Calculated properties

crystal, system, functional, remark, result
gas-phase ligand exchange MoCp(CO)2(NO) + Al(CH3)3 → Mo(CH3)(CO)2(NO) + Al(CH3)2Cp, -, CCSD(T)//ωB97X-D3(BJ), not checked against measurements, enthalpy change of the reaction at 298 K 253.4 kJ mol⁻¹
gas-phase reaction CH3C(CH3)NCHCH2 → CH3C(CH2)NCHCH2 + H, -, optB88-vdW//PBE0-D3(BJ), not checked against measurements, reaction enthalpy ΔrH at T = 298 K 342.1 kJ mol⁻¹
gas-phase protolytic ligand exchange between Al(CH3)2Cl and CH3C(O)OH forming Al(CH3C(O)O)(CH3)2 and HCl, -, r2SCAN-D4//ωB97X-D3(BJ), -, enthalpy change of the reaction at 298 K -48.9 kJ mol⁻¹
gas-phase protolysis Mo(N(CH3)2)4 + (CH3)3CNH2 → Mo((CH3)3CNH)(N(CH3)2)3 + HN(CH3)2, -, r2SCAN-D4//ωB97X-D3(BJ), the same calculation in ωB97M-V missed its lab check on transition metals' reaction enthalpies, enthalpy change of the reaction at 298 K 6.2 kJ mol⁻¹
protolytic elimination of HBr from W(OH)Br4 + H2O to form W(OH)2Br3 in the gas phase, -, PW6B95-D3(BJ)//ωB97X-D3(BJ), the same calculation in ωB97M-V missed its lab check on transition metals' reaction enthalpies; strong spin-orbit coupling is left out, enthalpy change of the reaction at 298 K -0.9 kJ mol⁻¹
gas-phase protolysis Co(tmeda)Cl2 + CH3CH(CH3)OH → Co(CH3CH(CH3)O)(tmeda)Cl + HCl, tmeda: tetramethylethylenediamine, ωB97M-V//ωB97X-D3(BJ), this method missed its lab check on transition metals' reaction enthalpies, enthalpy change of the reaction at 298 K 87.9 kJ mol⁻¹; ΔG of reaction at 100 °C and 1 bar 102.1 kJ mol⁻¹; ΔG of reaction at 200 °C and 1 bar 106.5 kJ mol⁻¹; ΔG of reaction at 300 °C and 1 bar 111.0 kJ mol⁻¹; ΔG of reaction at 400 °C and 1 bar 115.5 kJ mol⁻¹
reaction of W(CH3)6 with Si2H6 to form W(SiH3)(CH3)5 and SiH3CH3 in the gas phase, -, PW6B95-D3(BJ)//ωB97X-D3(BJ), not checked against measurements, enthalpy change of the reaction at 298 K -59.9 kJ mol⁻¹
gas-phase oxidative addition of SiHCl3 to Ni(CO)3 to form NiH(SiCl3)(CO)3, -, PW6B95-D3(BJ)//ωB97X-D3(BJ), the same calculation in ωB97M-V missed its lab check on transition metals' reaction enthalpies; the bond is only partly broken in the product, enthalpy change of the reaction at 298 K -18.5 kJ mol⁻¹
the gas-phase ligand exchange RhCl3 + Al(N(CH3)2)3 → Rh(N(CH3)2)Cl2 + Al(N(CH3)2)2Cl, -, PBE0-D3(BJ)//ωB97X-D3(BJ), not checked against measurements; a ground state's spin is unsure, enthalpy change of the reaction at 298 K -137.8 kJ mol⁻¹
the gas-phase protolysis Mo(CH3O)2Cl3 + CH3OH → Mo(CH3O)3Cl2 + HCl, -, PW6B95-D3(BJ)//ωB97X-D3(BJ), the same calculation in ωB97M-V missed its lab check on transition metals' reaction enthalpies, enthalpy change of the reaction at 298 K 9.2 kJ mol⁻¹
the gas-phase ligand exchange SiH2I2 + Al(N(CH3)2)3 → SiHI2N(CH3)2 + AlH(N(CH3)2)2, -, PBE0-D3(BJ)//ωB97X-D3(BJ), not checked against measurements, enthalpy change of the reaction at 298 K 1.7 kJ mol⁻¹
the gas-phase ligand exchange NiCl2 + Ga(CH3)3 → Ni(CH3)Cl + Ga(CH3)2Cl, -, CCSD(T)//ωB97X-D3(BJ), not checked against measurements, enthalpy change of the reaction at 298 K 10.7 kJ mol⁻¹
protolytic elimination of C2H6 from Ga(C2H5)F2 + HF to form GaF3 in the gas phase, -, ωB97M-V//ωB97X-D3(BJ), -, enthalpy change of the reaction at 298 K -58.3 kJ mol⁻¹; ΔG of reaction at 100 °C and 1 bar -55.7 kJ mol⁻¹; ΔG of reaction at 200 °C and 1 bar -55.2 kJ mol⁻¹; ΔG of reaction at 300 °C and 1 bar -54.6 kJ mol⁻¹; ΔG of reaction at 400 °C and 1 bar -53.9 kJ mol⁻¹
gas-phase ligand-exchange reaction NbH2F3 + SiH4 → NbH3F2 + SiH3F, -, PW6B95-D3(BJ)//ωB97X-D3(BJ), not checked against measurements, enthalpy change of the reaction at 298 K 4.5 kJ mol⁻¹
gas-phase ligand-exchange reaction SiH3OCH3 + BH3 → SiH4 + BH2OCH3, -, r2SCAN-D4//ωB97X-D3(BJ), not checked against measurements, enthalpy change of the reaction at 298 K -75.3 kJ mol⁻¹
gas-phase oxidative addition TaHCp2 + HBr → TaH2Cp2Br, -, PW6B95-D3(BJ)//ωB97X-D3(BJ), the same calculation in ωB97M-V missed its lab check on transition metals' reaction enthalpies; strong spin-orbit coupling is left out, enthalpy change of the reaction at 298 K -216.1 kJ mol⁻¹